Within r2SCAN+rVV10, P4Se3 (R-3m) is found to have a ΔE_f of 0.13 eV/atom.

indium copper antimonide (InCu2Sb) (P21/m, No. 11) was studied in HSE06 hybrid DFT (remark: doubtful: it includes the strain energy of another functional's geometry), where its ΔE_f equals 0.00 eV/atom.